First-principles data

## Sn2HfSiO6 [R3]
r2SCAN+rVV10 results
directionally averaged hole effective mass (harmonic mean): 0.470 m_e

## Ga5N3O3 [Pmm2]
GGA-PBEsol results
remark: doubtful
directionally averaged hole effective mass (harmonic mean): 2.190 m_e

## Sc2In2YN5 [C2/m, no. 12]
r²SCAN results
directionally averaged hole effective mass (harmonic mean): 0.661 m_e

## ZnInGaSe3Te [P1, no. 1]
WC results
directionally averaged hole effective mass (harmonic mean): 0.221 m_e

## Mg2SnGeO6 [C2/m, no. 12]
SCAN+rVV10 results
remark: doubtful
directionally averaged hole effective mass (harmonic mean): 1.969 m_e

## TlSbBr6 [C2/m, no. 12]
LDA results
remark: doubtful
directionally averaged hole effective mass (harmonic mean): 1.278 m_e

## CsYIn2Br3Cl3 [P1]
HISS results
remark: doubtful
directionally averaged hole effective mass (harmonic mean): 2.091 m_e

## Li2ThGeSe2S2 [P2/m, no. 10]
GGA-PBEsol results
directionally averaged hole effective mass (harmonic mean): 0.317 m_e
G_Hill: 25.07 GPa
Hill-averaged Young's modulus: 63.47 GPa
Γ-point frequency of the computational cell's topmost phonon branch: 310.7 1/cm
VRH Poisson's ratio: 0.266
polycrystalline longitudinal elastic wave velocity vl: 3.882 km s⁻¹

## Sr2MnSnO6 [I4/m]
r2SCAN+rVV10 results
remark: doubtful
directionally averaged hole effective mass (harmonic mean): 1.556 m_e

## SrSbPO6 [P312, no. 149]
LAK results
remark: doubtful
directionally averaged hole effective mass (harmonic mean): 4.756 m_e

## Li2CdSnS3Se [Cm]
r²SCAN results
remark: doubtful
directionally averaged hole effective mass (harmonic mean): 0.632 m_e

## K4OCl2 [I4/mmm, no. 139]
GGA-PBEsol results
remark: doubtful
directionally averaged hole effective mass (harmonic mean): 1.405 m_e

## ordered BaSe0.25Te0.75 [Cmmm, no. 65]
N12 results
directionally averaged hole effective mass (harmonic mean): 0.467 m_e

## InGeAsS [P3m1, no. 156]
PBEsol+D3(BJ) results
directionally averaged hole effective mass (harmonic mean): 0.279 m_e

## Ba2SrIn4O9 [R32, no. 155]
MGGAC results
remark: doubtful
directionally averaged hole effective mass (harmonic mean): 1.871 m_e

## Al2Se5 [I4/m]
MS-PBEl results
directionally averaged hole effective mass (harmonic mean): 0.932 m_e

## CaAl2Ge2O8 [P-3, no. 147]
GGA-PBEsol results
remark: doubtful
directionally averaged hole effective mass (harmonic mean): 5.040 m_e

## CsRbHgGeSe4 [I-4, no. 82]
GGA-PBEsol results
directionally averaged hole effective mass (harmonic mean): 0.735 m_e
Γ-point frequency of the computational cell's topmost phonon branch: 260.4 1/cm

## Ca2SnPb3Te6 [C2, no. 5]
optB88-vdW results
directionally averaged hole effective mass (harmonic mean): 0.151 m_e

## SrSnS2 [Cm, no. 8]
GLLB-SC results
directionally averaged hole effective mass (harmonic mean): 0.173 m_e

## Hf2PtSSe5 [P3m1]
EV93 results
directionally averaged hole effective mass (harmonic mean): 1.114 m_e

## Ag2InAlS2Se2 [P1, no. 1]
GGA-PBEsol results
directionally averaged hole effective mass (harmonic mean): 0.331 m_e
G_Hill: 17.14 GPa
Hill-averaged Young's modulus: 46.98 GPa
VRH Poisson's ratio: 0.370
polycrystalline longitudinal elastic wave velocity vl: 4.058 km s⁻¹

## Ge4S5O3 [P1, no. 1]
r2SCAN+rVV10 results
remark: doubtful
directionally averaged hole effective mass (harmonic mean): 1.952 m_e

## RbNaBr2 [R-3m]
r2SCAN+SOC results
directionally averaged hole effective mass (harmonic mean): 1.264 m_e